Computed values

Within TASK, Br$_6$GeMn$_2$ (P$\bar{3}$1m, No. 162) is found to have an orientationally averaged effective hole mass (harmonic average) of 1.163 m0 and a largest atomic spin magnetic moment of 4.542 μB.

C$_7$H$_8$O$_2$Te (P$\bar{1}$, No. 2) was studied in rVV10 (remark: doubtful), where its orientationally averaged effective hole mass (harmonic average) equals 2.220 m0.

Within r2SCAN+D3(BJ), SSeW (P3m1, No. 156) (under biaxial strain of +0.75% in the (0001) plane) is found to have an orientationally averaged effective hole mass (harmonic average) of 0.801 m0, an E$_{strain}$ of 1.747 meV per atom and a direction-averaged in-plane stress σ$_{ip}$ (positive for tension) of 2.001 GPa.

Within r2SCAN meta-GGA, α-O$_4$SnW (sheared by +2.4% between the [010] and [001] axes) is found to have an orientationally averaged effective hole mass (harmonic average) of 1.827 m0, an E$_{strain}$ of 1.644 meV per atom and a τ$_{shear}$ of 1.585 GPa.

Within DFT-LDA, Cs$_2$HgS$_4$Sn (C2, No. 5) is found to have an orientationally averaged effective hole mass (harmonic average) of 2.219 m0.

ordered AgAlS$_{1.5}$Te$_{0.5}$ (C2, No. 5) (uniaxial strain ε = -0.8% along [001]) was studied in r2SCAN meta-GGA (remark: doubtful), where its orientationally averaged effective hole mass (harmonic average) equals 1.378 m0.

Within mTASK, bcc Ar (Im-3m) (remark: doubtful) is found to have an orientationally averaged effective hole mass (harmonic average) of 5.764 m0.

BSb (P4$_2$/mnm, No. 136) (sheared by +1.2% between the [110] and [001] axes) was studied in DFT (PBEsol), where its orientationally averaged effective hole mass (harmonic average) equals 0.285 m0, its E$_{strain}$ equals 0.573 meV per atom and its τ$_{shear}$ equals 0.873 GPa.

Within DFT-LDA, ordered ZrSnS$_{3.5}$Se$_{0.5}$ (P3m1, No. 156) is found to have an orientationally averaged effective hole mass (harmonic average) of 0.562 m0.

LiLuNiPb (F-43m) (+0.5% biaxial strain in the (001) plane) was studied in MS-B86bl, where its orientationally averaged effective hole mass (harmonic average) equals 0.220 m0, its E$_{strain}$ equals 0.208 meV per atom and its direction-averaged in-plane stress σ$_{ip}$ (positive for tension) equals 0.830 GPa.

Within r2SCAN+rVV10, CaCl$_2$SSr (P2/m, No. 10) is found to have an orientationally averaged effective hole mass (harmonic average) of 1.140 m0.

C$_{30}$H$_{20}$OTe (P$\bar{1}$, No. 2) was studied in rVV10 (remark: doubtful), where its orientationally averaged effective hole mass (harmonic average) equals 3.100 m0.

C$_4$GaLiN$_4$ (P$\bar{4}$3m, No. 215) was studied in AM05 (remark: doubtful), where its orientationally averaged effective hole mass (harmonic average) equals 3.465 m0.

Within r2SCAN meta-GGA, Cl$_3$GeRb (Cmcm, No. 63) is found to have an orientationally averaged effective hole mass (harmonic average) of 0.544 m0 and a ΔE relative to R$\bar{3}$ of 30.43 meV per atom.

GaMnSi (Pnma, No. 62) was studied in HSEsol (remark: doubtful), where its orientationally averaged effective hole mass (harmonic average) equals 1.095 m0.

Within r2SCAN meta-GGA, ilmenite O$_3$SnZn is found to have an orientationally averaged effective hole mass (harmonic average) of 2.662 m0.